Computed values

- K₃Pt₂O₄ (space group Cmcm, #63), neutral vacant K site (VK) (6-fold site), supercell size: 36 atoms: r²SCAN density of states within about 0.4 eV of the Fermi energy 0.513 states/eV per atom
- BaIrRhB2 (space group I-4m2), neutral H interstitial, 25-atom cell: vdW-DF3-opt1 density of states within about 0.4 eV of the Fermi energy 0.291 states/eV per atom
- L12 VCo₃, Ge replacing vanadium (Ge(V)), substitution level 1/8: LDA density of states within about 0.4 eV of the Fermi energy 1.032 states/eV per atom
- Sc₂Ir₅P₂ (space group P4/mmm, #123): HSE density of states within about 0.4 eV of the Fermi energy 0.250 states/eV per atom
- Ti5Nb5Mo2 (space group C2/m): HSE density of states within about 0.4 eV of the Fermi energy 0.981 states/eV per atom
- Lu₂HfIn₅ (space group Cmmm, #65): r²SCAN+SOC density of states within about 0.4 eV of the Fermi energy 0.581 states/eV per atom
- FeIrMnGa (space group F-43m): r²SCAN density of states within about 0.4 eV of the Fermi energy 0.668 states/eV per atom, spin polarization near the Fermi level -48.40 %, largest local spin magnetic moment μ_spin 3.680 Bohr magnetons, M_orb for the most magnetic atomic species 0.050 Bohr magnetons
- Ni7Li5 (space group Pmm2): WC density of states within about 0.4 eV of the Fermi energy 1.028 states/eV per atom, spin polarization near the Fermi level -34.59 %, largest local spin magnetic moment μ_spin 0.429 Bohr magnetons